Simulation summary

We ran r²SCAN on Y8B32N (space group Imm2) (no spin) and found that its energy of formation is -0.59 eV per atom.
When Y3Rh7Ge4 (space group C2/m) is calculated with r²SCAN, the energy of formation is -0.92 eV per atom.
We ran r²SCAN on SrIn2P2 (space group P63/mmc) and found that its energy of formation is -0.79 eV per atom.
When Tb2Tl (space group P63/mmc) (spin polarisation off) is calculated with r²SCAN, the energy of formation is -0.38 eV per atom.
When Ir5Pd (space group Cmmm) is calculated with r²SCAN, the energy of formation is 0.09 eV per atom.
We ran r²SCAN on La3AlC3 (space group Pmma) and found that its energy of formation is -0.37 eV per atom.
We ran HSE on ferroelectric LiNbO3 (space group R3c) and found that its energy of formation is -2.66 eV per atom. Experiment gives LiNbO3 (R3c) a formation enthalpy of -1365.2 kJ/mol, or -2.8299 eV/atom (hexagonal, 298 K).
When RaZn2O3 (space group Immm) is calculated with r²SCAN, the energy of formation is -1.95 eV per atom.
When Mg2CdTe3 (space group Cc) is calculated with r2SCAN+rVV10, the energy of formation is -0.86 eV per atom.
When Hf3NiC (space group Cmcm) is calculated with r²SCAN, the energy of formation is -0.66 eV per atom.
When Mg14CdFeSi8O32 (space group P-1) is calculated with r2SCAN+U, the energy of formation is -3.03 eV per atom.
When MnTiSe4 (space group P2/m) is calculated with r2SCAN+U+rVV10, the energy of formation is -0.81 eV per atom.
We ran r²SCAN on Zr5Sb3 (space group P63/mcm) and found that its energy of formation is -0.77 eV per atom.
When NaZr3Te6 (space group P-3m1) is calculated with r2SCAN+rVV10, the energy of formation is -1.08 eV per atom.
We ran r²SCAN on Al2SiTe (space group I-42d) and found that its energy of formation is -0.20 eV per atom.
We ran r²SCAN on Sr2Ti2O5 (space group P4/mmm) and found that its energy of formation is -3.18 eV per atom.